Within r2SCAN+rVV10, Na2ZnO2 in R-3m (on the lattice of Na2NiO2) is found to have a DOS near EF (about ±0.2 eV) of 0.601 states/eV per atom.

Within HISS+SOC, WPtCu in #129 (+2% biaxial strain in the (110) plane, other dimensions held) is found to have a DOS near EF (about ±0.2 eV) of 0.303 states/eV per atom, a strain-induced change in total energy of 15.69 meV atom⁻¹ and an average in-plane normal stress (+ tensile, − compressive) of 8.435 GPa.